## SiC [P6₃mc, no. 186], Sn substituting for Si at the C-core basal-plane 90° Shockley partial, 4H polytype, Burgers vector 1/3⟨1-100⟩, line along ⟨11-20⟩, glide plane (0001), core structure: glide set, with the double-period reconstruction, one defect per 12.3 Å of line
DFT-r2SCAN results
remark: this method missed its lab check in Si
binding energy to the dislocation in charge state 0 (positive = attractive): 0.98 eV

## Si [Fd3̄m, no. 227], H_i at the 90° Shockley partial, Burgers vector 1/6⟨112⟩, line along ⟨110⟩, glide plane (111), core structure: glide set, with the double-period reconstruction, one defect per 15.4 Å of line
DFT-r2SCAN results
remark: this method missed its lab check
binding energy to the dislocation in charge state +1 (positive = attractive): 0.44 eV
binding energy to the dislocation in charge state 0 (positive = attractive): 0.66 eV
binding energy to the dislocation in charge state -1 (positive = attractive): 0.61 eV